Crystal; Space group; Case; Theory; Remark; Result; lab value
Mg3N2 (magnesium nitride); R-3c, no. 167; -; DFT-HSE06; -; calculated minimum vertical gap between the valence and conduction bands 2.31 eV; Mg3N2 (anti-bixbyite, Ia-3): band gap = 2.8 eV
LaEuSbTe; P4/mmm, no. 123; -; r²SCANh; the magnetic order is undecided; magnetization M 0.00 Bohr magnetons per atom; -
intermetallic Co2MnAl(210); Fm-3m, no. 225; -; DFT-r2SCAN; -; WF 4.34 eV; -
intermetallic MnRuSn(130); Cmcm, no. 63; -; DFT-r2SCAN; -; γ_surf 1.20 J/m^2; -
ordered Sn0.5Ge0.5Te; R3m, no. 160; -; DFT-HSE06; -; calculated VBM–CBM gap 0.58 eV; -
Ba2SrO3 (barium strontium oxide); Immm, no. 71; (101) surface; DFT-r2SCAN; -; γ_surf 0.63 J/m^2; -
HgBe4I10 (mercury beryllium iodide); C2/m, no. 12; -; DD-RSH-CAM with spin-orbit coupling; -; calculated VBM–CBM gap 4.02 eV; -
Mg2VO3 (magnesium vanadium oxide); I4/mmm, no. 139; temperature: 300, mass of: V, mass: 24.3; Boltzmann equation in r²SCAN, with V's mass set to 24.3; without scattering by spins; "κL along b at room temperature (r2SCAN, phonon BTE, modified mass for one element) 38.96 W/m·K; r²SCAN Boltzmann transport lattice thermal conductivity κ_lat along c at room temperature with an artificial mass for one element 24.82 W/m·K"; -
TlSe-type TlInS2; -; -; r²SCAN+rVV10; -; "D_calc 6.29 g/cm^3; formation energy ΔEcp relative to the most competing phases 30 meV per atom; E_coh per atom 3.47 eV/atom"; -
Nb5C4N; P-6m2, no. 187; -; DFT-r2SCAN; -; calculated VBM–CBM gap 0.00 eV; -
TiWC2 (titanium tungsten carbide); R-3m, no. 166; (10-14) surface; DFT-PBEsol; -; γ_surf 2.84 J/m^2; -
Lu4C3; I-43d; -; r²SCAN+rVV10; -; "D_calc 11.32 g/cm^3; formation energy ΔEcp relative to the most competing phases -24 meV per atom; E_coh per atom 6.47 eV/atom"; -
BaMgI4; Pnma; -; DFT-HSE06; -; "calculated minimum vertical gap between the valence and conduction bands 4.36 eV; calculated band gap with SOC 4.26 eV"; -
IrAlSi; Cmce; (211) surface; DFT-r2SCAN; -; WF 4.68 eV; -
β-NaVO3; Pnma; -; r²SCAN+rVV10; -; magnetization M 0.00 Bohr magnetons per atom; -
RbZn2Sb2; I4/mmm; (105) surface; DFT-r2SCAN; -; γ_surf 0.35 J/m^2; -